Computed values

We ran r²SCAN+rVV10 on the reaction Sn-O + NH3 → Sn-NH2 + H-O of one molecule with one Sn-O bond in a-ZnSnO3 (tin–oxygen bond of 2.06 Å taken as representative, attacked tin with 6 O neighbours, leaving oxygen bonded to 2 Zn and 2 Sn at 91°, 98° and 104° to the bond, in the product) (remark: a learned potential made the glass; other bonds change too; the attacked bond doesn't fully break) and found that its Sn(attacked)–O(leaving) distance is 2.39 Å, its d(Sn–N) between the attacked atom and the N from the molecule is 2.11 Å, its N–H distance (N from the molecule, H the transferred atom) is 2.92 Å and its distance between the leaving O and the transferred H is 1.00 Å.